* YSc2InN4 (No. 25): PBEsol calculated smallest direct gap 0.699 eV
* Ge-I: PBE bulk modulus 60 GPa; vs expt.: bulk modulus = 75.2 GPa (diamond, 300 K)